Computed values

optB88-vdW gives SSeTe₂Zn₄ (space group Cm, #8) (+1.6% uniaxial strain along [001], other dimensions held) a calculated lowest direct band-gap energy E_dir of 0.900 eV.
HSE06+D3(BJ) predicts that SSeSn (space group P2, #3) has a calculated lowest direct band-gap energy E_dir of 1.422 eV.